H2 adsorbed on Mo(321) precovered with 10.8 O per nm², 1.11 nm² cell / rev-vdW-DF2 (remark: this method missed its lab check on clean surfaces; it may split as it lands; it binds differently on the clean surface) / change in adsorption energy from the clean surface (positive if weaker) 0.08 eV
adsorbed HI on Ru(0001) with preadsorbed I at 5.9 atoms/nm², in-plane cell area 1.02 nm² / RPBE//rev-vdW-DF2 (remark: the same calculation in rev-vdW-DF2 missed its lab check on clean surfaces; an adsorbed state may be short-lived) / change in adsorption energy from the clean surface (positive if weaker) 0.34 eV
H2 on Rh(211) at an initial Cp coverage of 2.2 nm⁻², in-plane cell area 1.78 nm² / rev-vdW-DF2 (remark: this method missed its lab check on clean surfaces; the layer rearranges into a higher form than its reference, and a lower one may exist; it may split as it lands; the clean surface's cell may differ in width) / change in adsorption energy from the clean surface (positive if weaker) 0.40 eV